Q: What does MACE-MPA-0 (machine-learned potential) give for the (110) ordered W$_{0.5}$Mo$_{0.5}$Ge$_{0.5}$Si$_{1.5}$ surface (P4mm) (6.8 Å slab)?
A: The surface energy γ is 1.81 J/m^2.